According to HSE, MgCdZn2O4 (Cmmm) (+0.75% shear strain between [010] and [001]) has a computed minimum direct band gap of 2.522 eV, a strain energy per atom of 0.110 meV/atom and a shearing stress (τ) of 0.451 GPa.
At the GGA-PBEsol level, Rh5Cd (P4/mmm) shows a density of states N(E) averaged over approximately E_F ± 0.4 eV of 1.242 states/eV per atom and a largest normal-mode wavenumber at the simulation cell's Brillouin-zone center of 235.0 1/cm.
According to r2SCAN+D3(BJ), BiSb3P4O4 (P1) has a wavenumber of the lowest-lying optical phonon at the Brillouin zone centre (negative if imaginary) of 44.07 1/cm.
At the PET-MAD-S 1.6 (machine-learned potential) level, Y2PbSnO6 (R-3) shows a cell volume per atom of 15 Å³/atom.